Simulation summary

formula, space group, theory, enthalpy of formation [eV/atom]
La2GeBr2, R-3m, r2SCAN+rVV10, -1.87
CoSn2P2O10, P21/c, PBE+U, -2.29